| Crystal | Symmetry | Theory | Shear modulus [GPa] | Young's modulus [GPa] |
|---|---|---|---|---|
| tetragonal Ni3P | - | r²SCAN | 63 | 173 |
| ordered GeSe0.5S0.5 | Pmn21, #31 | r²SCAN+rVV10 | 22 | 53 |
| Re8CuAl5 | P4/mmm | r²SCAN | 143 | 361 |
| LiSc5Zr3N9 | Fmm2, #42 | r²SCAN | 161 | 387 |
| MgBe2B2 | P-3m1, #164 | r²SCAN+rVV10 | 36 | 98 |
| ScS | P-6m2, #187 | r²SCAN | 61 | 154 |
| Ba4Ir3O10 | Cmce, #64 | r²SCAN | 48 | 126 |
| Ti2IrCuGe2 | I-42d, #122 | r²SCAN | 71 | 185 |
| VP2O7 | Fdd2 | r²SCAN+U | 40 | 95 |
| Hg4Fe2In3Cr3O16 | R-3m, #166 | r²SCAN+U | 44 | 121 |
| RbOsO4 | I41/a, #88 | r²SCAN | 9 | 25 |
| Rh3Zn2Al | Cmmm, #65 | r²SCAN | 97 | 252 |
| AlNbO3 | P-1, #2 | r²SCAN | 77 | 203 |
| BaInP2N5 | P212121, #19 | r²SCAN+rVV10 | 57 | 149 |
| Re6RuPt | P-6m2, #187 | r²SCAN | 197 | 500 |
| Rb2W3O9(SeO3) | P63, #173 | r²SCAN | 26 | 66 |
| GaAl2P3 | Cc, #9 | r²SCAN | 53 | 134 |
| Na2PdS2 | Cmc21, #36 | PBEsol | 16 | 43 |
| Si7As5 | P2/m, #10 | r²SCAN | 17 | 43 |
| Mn2Fe3Rh3 | P-4m2, #115 | r²SCAN | 56 | 151 |
| RuCu2Al4 | R-3m, #166 | PBEsol | 82 | 204 |
| ordered Hf0.5Zr0.5Cl4 | Cc, #9 | r²SCAN+rVV10 | 11 | 27 |
| Mg2CdTe3 | Imm2, #44 | r²SCAN+rVV10 | 13 | 36 |
| Zr5IrSb3 | P63/mcm | r²SCAN | 61 | 157 |